With r2SCAN with spin–orbit coupling, we obtain for monoclinic NH4Y(C2O4)(SO4)·H2O (space group P2_1/c) a valence spin splitting of 0.00 meV, a valence spin splitting coefficient α of 0.00 eV Å, a conduction spin splitting of 0.00 meV and a conduction spin splitting coefficient α of 0.00 eV Å. With r2SCAN with spin–orbit coupling, we obtain for RbCd(CO3)F (space group P-6m2) a valence spin splitting of 0.00 meV and a conduction spin splitting of 0.00 meV. Calculations on monoclinic K6OBr2Cl2 (space group C2/m) with r2SCAN with spin–orbit coupling yield a valence spin splitting of 0.00 meV, a valence spin splitting coefficient α of 0.00 eV Å, a conduction spin splitting of 0.00 meV and a conduction spin splitting coefficient α of 0.00 eV Å. With r2SCAN with spin–orbit coupling, we obtain for monoclinic C7H7ClCuNO (space group P2_1/c) a valence spin splitting of 0.00 meV, a valence spin splitting coefficient α of 0.00 eV Å, a conduction spin splitting of 0.00 meV and a conduction spin splitting coefficient α of 0.00 eV Å. With r2SCAN with spin–orbit coupling, we obtain for monoclinic Rb3K4AgF8 (space group C2/m) a valence spin splitting of 0.00 meV, a valence spin splitting coefficient α of 0.00 eV Å, a conduction spin splitting of 0.00 meV and a conduction spin splitting coefficient α of 0.00 eV Å. With r2SCAN with spin–orbit coupling, we obtain for cubic Rb2UHfO6 (space group Fm-3m) a valence spin splitting of 0.00 meV, a valence spin splitting coefficient α of 0.00 eV Å, a conduction spin splitting of 0.00 meV and a conduction spin splitting coefficient α of 0.00 eV Å. Calculations on triclinic W3TeO12 (space group P1) with r2SCAN with spin–orbit coupling yield a valence spin splitting of 2 meV, a conduction spin splitting of 27 meV and a conduction spin splitting coefficient α of 0.35 eV Å. With r2SCAN with spin–orbit coupling, we obtain for trigonal Cs3Sr2CaF9 (space group P-3m1) a valence spin splitting of 0.00 meV, a valence spin splitting coefficient α of 0.00 eV Å, a conduction spin splitting of 0.00 meV and a conduction spin splitting coefficient α of 0.00 eV Å.